Computed values

Pb2O3 (space group P21/c)
functional: HSE06
calculated minimum direct band gap: 2.17 eV
calculated SOC-corrected band gap: 1.97 eV

Cu2HgSnSeS3 (space group Cm), (001) surface
functional: r2SCAN
E_surf: 0.32 J/m2

Gd2Zr2O7 (space group Fd-3m)
functional: r2SCAN with the gap of HSE06, with independent particles
imaginary part of the film's refractive index at 193 nm: 0.40
193 nm refractive index (RI) of the film: 2.84

TiP2O7 (space group P21)
functional: r2SCAN+U
ρ: 2.81 g/cm^3
lab value: TiP2O7 (cubic, Pa-3): density = 3.106 g/cm³ (x-ray data)

MgHfN2 (space group I41/amd)
functional: rev-vdW-DF2
net spin moment: 0.00 Bohr magnetons per atom

Ag3ZnIn (space group P-1)
functional: r2SCAN
ρ: 9.45 g/cm^3
decomposition energy ΔEd (compound minus competing phases): 36 meV atom⁻¹
E_coh: 2.51 eV/atom
DOS(EF): 0.23 per eV per atom

MnCoP2 (space group Pmc21)
functional: r2SCAN+DMFT at 600 K with a fixed double counting, paramagnetic, with an assumed rate for phonons
ρ_DMFT(600 K): 253 μΩ·cm

In5Se8 (space group P-42m), (001) surface plane
functional: r2SCAN+rVV10
E_surf: 0.13 J/m2

Pt3Ag2 (space group R-3m)
functional: r2SCAN+rVV10
net spin moment: 0.00 Bohr magnetons per atom

Sc3Zn2Al (space group Cmmm)
functional: PBEsol
bulk elastic modulus: 83 GPa

Ga2SiTe (space group I-42d)
functional: DD-r2SCANH with spin-orbit coupling
calculated E_gap: 1.28 eV

Al2CS (space group I-42d)
functional: optB86b-vdW
mean atomic volume: 15.3 A^3/atom

Cu2BeSnS4 (space group I-42m)
functional: HSE06
calculated E_gap: 1.17 eV

Cu2MgSiSeS3 (space group Pmn21), temperature: 300
functional: r2SCAN
phonon thermal conductivity along the c axis at 300 K from r2SCAN Boltzmann transport calculations: 3.86 W/m-K

MgNiGe (space group Pnma), (101) surface, no spin
functional: r2SCAN
workfunction: 3.66 eV

La4IrO7 (space group C2/m), (20-3) surface
functional: r2SCAN
E_surf: 0.89 J/m2